At the optB88-vdW level, Ti3O in R-3c shows a DOS within ~0.2 eV of E<sub>F</sub> of 0.598 states/eV per atom.
At the DFT (r2SCAN) level, Sc6Bi4SeS in C2/m shows a DOS within ~0.4 eV of E<sub>F</sub> of 0.440 states/eV per atom, a maximum phonon frequency at Γ (simulation cell) of 256.4 cm^-1 and an enthalpy of mixing ΔH<sub>mix</sub> from the Immm end members Sc<sub>3</sub>Bi<sub>2</sub>Se and Sc<sub>3</sub>Bi<sub>2</sub>S of 0.492 meV atom⁻¹.
According to DSH, CdZn4S2Se3 in R3m has a computed E<sub>g</sub> of 2.9 eV.
At the SevenNet-l3i5 (machine-learned potential) level, Cd4Zn3S6Se in R3m (-1% biaxial strain in the (0001) plane) shows an average volume per atom of 24 Å^3/atom.
At the HISS level, Fe3PdB2 in Fmm2 shows a DOS within ~0.4 eV of E<sub>F</sub> of 0.274 states/eV per atom, a spin polarization near the Fermi level of -14.57 % and a maximum site-projected spin moment of 3.256 Bohr magnetons.
According to r2SCAN+D4, Al<sub>4</sub>GaSbAs<sub>4</sub> in Imm2 (pressurized to 6 GPa) (remark: doubtful) has a mean high-frequency relative permittivity of 8.921 and a long-wavelength refractive index n<sub>∞</sub> averaged over polarisation directions of 2.987.
According to hybrid DFT (HSE06), Cs2Pb2I2Cl3Br in Amm2 (+5.4% shear strain between [100] and [001]) has a computed smallest valence-to-conduction band gap at the same k-point of 2.393 eV, a strain energy per atom of 1.780 meV atom⁻¹ and a shearing stress (τ) of 0.253 GPa.
At the HSE06+D3(BJ) level, LuH2I in R-3m shows a formation energy of -1.1 eV per atom.